Compound & Space group & System & Theory & Remark & Result & measured \\
\hline
AgCuSiTe4Zn & I-4, tetragonal & nonmagnetic calculation & HSE06 hybrid DFT & - & E_f -0.29 eV/atom & - \\
NSc3Sn & Pm-3m, cubic & - & r2SCAN meta-GGA & - & E_f -1.29 eV/atom & - \\
CaCoN & P42/mmc, tetragonal & - & r2SCAN meta-GGA & - & E_f -0.72 eV/atom & - \\
InGa2Te3 & C2/m & - & r2SCAN+rVV10 & - & max. principal κ_L (300 K, BTE, r2SCAN) 7.65 W m-1 K-1 & - \\
Bi12RuO20 & I23 & - & HSE06 hybrid DFT & - & computed band gap 2.08 eV & - \\
Ca2TeSe & R3m & - & r2SCAN meta-GGA & - & ion-clamped dielectric constant (r²SCAN) 3.86 & - \\
α-CTa2 & P-3m1, trigonal & - & linear response in r2SCAN & - & electron-phonon coupling constant 0.19 & - \\
CoFeHo & Imma, orthorhombic & - & Meep, on r2SCAN & - & WGP extinction ratio at 365 nm 30.1 dB; WGP transmittance at 365 nm 67 % & - \\
Sc2Sn2O7 & C2/m & - & r2SCAN meta-GGA & - & modulus of rigidity 42 GPa; E 114 GPa & - \\
Ni3RhSm4 & Pmm2, orthorhombic & - & r2SCAN meta-GGA & - & r2SCAN resistivity of a square wire of width 8 nm at 300 K, including any spin-orbit correction 37.8 μΩ-cm; Drude relaxation time at 300 K 8.5 fs; electrical resistivity due to phonon scattering at 77 K in the Ziman approximation, using r2SCAN with any correction for spin-orbit interaction 7.33 μΩ-cm; unscreened plasma frequency ω_p from the r²SCAN functional 4.04 eV; (1/ρ)(dρ/dT) of the phonon-limited resistivity at 300 K in r2SCAN with any SOC correction 0.344 % per K; maximum-to-minimum directional resistivity ratio from r2SCAN with any spin-orbit coupling correction 2.08 & - \\
GeSc4Te3 & Cmmm, orthorhombic & - & r2SCAN meta-GGA & - & net magnetization 0.00 Bohr magnetons per atom & - \\
Hf3O (11-23) surface & R-3c, rhombohedral & - & DFT (PBEsol) & - & surface energy per unit area 2.01 J m-2 & - \\
Co4Sc3Ta (1 0 4) surface & P4/mmm, tetragonal & - & r2SCAN meta-GGA & - & surface energy per unit area 2.05 J m-2 & - \\
zinc-blende CdTe & F-43m & temperature: 300 & r2SCAN+rVV10 & - & max. principal κ_L (300 K, BTE, r2SCAN) 5.41 W m-1 K-1; average LTC at 300 K excluding isotope scattering, from r2SCAN Boltzmann transport calculations 5.53 W m-1 K-1; four-phonon (4ph) share of scattering among the phonons responsible for heat transport at 300 K from the Peierls–Boltzmann equation in r2SCAN 36.3 %; phonon mean free path at 50% cumulative lattice thermal conductivity at 300 K (BTE, r2SCAN) 150.0 nm; r2SCAN-BTE κ_l ∥ a at 300 K 5.41 W m-1 K-1; lattice thermal conductivity along the b axis at 300 K (BTE, r2SCAN) 5.41 W m-1 K-1 & thermal conductivity = 0.06 W/(cm K) (298 K, approximate value) \\
defect chalcopyrite CdIn2Te4 & - & - & a model fitted to full electron-phonon transport (PBEsol, on bands fitted to HSE06's, with spin-orbit coupling) & - & n-type PF_max (averaged over directions, model fitted to full electron-phonon matrix elements) 9.9 μW/(cm K²) & - \\
Cu3Dy3Sb4 & I-43d, cubic & - & DD-r2SCANH & 4f levels left out & DD-r2SCANH minimum direct gap minus fundamental gap 0.05 eV & - \\
AsMnO4 & P21/c, monoclinic & - & r2SCAN+U & - & net magnetization 0.67 Bohr magnetons per atom & - \\
Bi2Hg & P-3m1, trigonal & - & r2SCAN+rVV10, from the Fermi surface & - & direction-averaged plasma frequency 4.71 eV & - \\
Ni3SiTa2 & P63/mmc, hexagonal & - & r2SCAN meta-GGA & - & energy width of the hyperbolic regime 0.00 eV; CIELAB chroma C*_ab 2; perceptual lightness L* 78; CIE a* 1; CIELAB yellow-blue coordinate b* 2; minimum plasma energy over polarizations 2.82 eV & - \\
BiN9 & P-1, triclinic & - & phonons at Γ and the response to a field (r2SCAN) & - & static dielectric constant ε_s (AMSET input) 14.2; effective energy of the polar optical phonons 27 meV & - \\
Sc6MgIr5 & Immm & - & Eliashberg theory (on r2SCAN's linear response, with PBEsol's spin-orbit correction) & - & electronic heat capacity coefficient calculated with r2SCAN, after any correction for spin-orbit interaction 9.88 mJ/(mol K²); anisotropic Eliashberg T_c (r2SCAN, with any spin-orbit correction) 0.0 K; electron-phonon coupling constant 0.13; superconducting critical temperature T_c from the isotropic Eliashberg equations 0.0 K; λ⟨ω²⟩ (r2SCAN, with any SOC correction) 91 meV²; logarithmic average phonon frequency ω_log in r2SCAN, including any spin-orbit correction 20.7 meV & - \\
TlFeF6 & R-3 & - & HSE06 hybrid DFT & - & computed band gap 4.40 eV & - \\
GeSiTe3 & P-31m, trigonal & - & HSE06 hybrid DFT & - & ρ_calc 5.33 g cm⁻³; energy relative to competing phases 49 meV/atom & - \\
NaP2 & C2/m, monoclinic & - & r2SCAN meta-GGA & - & E_f -0.41 eV/atom & - \\
InNaS2 & R-3m, rhombohedral & - & r2SCAN meta-GGA & - & r2SCAN-BTE κ_l ∥ a at 300 K 3.37 W m-1 K-1; lattice thermal conductivity along the b axis at 300 K (BTE, r2SCAN) 3.37 W m-1 K-1; r2SCAN BTE lattice thermal conductivity along c at 300 K 1.90 W m-1 K-1; phonon mean free path at 50% cumulative lattice thermal conductivity at 300 K (BTE, r2SCAN) 12.0 nm; average LTC at 300 K excluding isotope scattering, from r2SCAN Boltzmann transport calculations 2.88 W m-1 K-1; four-phonon (4ph) share of scattering among the phonons responsible for heat transport at 300 K from the Peierls–Boltzmann equation in r2SCAN 9.4 % & - \\
CuHg2AlSe4 & I-4 & - & Boltzmann equation in r2SCAN & - & r2SCAN BTE coherent share of κ_lat at 300 K 10.93 %; lattice thermal conductivity anisotropy ratio κ_max/κ_min at 300 K (BTE, r2SCAN) 1.01; lattice contribution to the thermal conductivity along the least conducting axis at 300 K, calculated by solving the BTE with the r²SCAN functional 0.80 W m-1 K-1; mean relative phonon linewidth at 300 K (BTE, r2SCAN) 5.02 %; directionally averaged lattice thermal conductivity κ_L at 300 K from the r2SCAN phonon BTE 0.81 W m-1 K-1 & - \\
O4Y2 & P-3m1, trigonal & temperature: 600, bands: hse06, doping: 21 & r2SCAN's bands fitted to HSE06's (with spin-orbit coupling) & - & band gap E_g used in the calculation (HSE06 including spin–orbit interaction, overlap counted as negative) 4.77 eV & - \\
AgSe2Sm & P-421m, tetragonal & - & HSE06 hybrid DFT & 4f levels left out & computed band gap 1.81 eV & - \\
Pd2Si & I4/mmm, tetragonal & - & r2SCAN meta-GGA & - & degree of current spin polarization (negative when minority-spin dominated) 0.00 %; minimum plasma energy ħω_p over all directions 6.22 eV; highest Drude plasma frequency along any direction 8.59 eV; ρλ product 9.9 10⁻¹⁶ Ω m²; best-axis ρλ product 6.7 10⁻¹⁶ Ω m²; ρ × λ (worst-case axis) 13.0 10⁻¹⁶ Ω m² & - \\
CuKS4Y2 & Cmcm, orthorhombic & - & r2SCAN meta-GGA & - & max. principal κ_L (300 K, BTE, r2SCAN) 4.43 W m-1 K-1 & - \\
SrY2O4 & Pnma & - & perturbation theory (r2SCAN) & - & ε_∞ (AMSET input) 3.9 & - \\
NbSi & Pnma, orthorhombic & - & r2SCAN meta-GGA & - & modulus of rigidity 103 GPa; E 262 GPa & - \\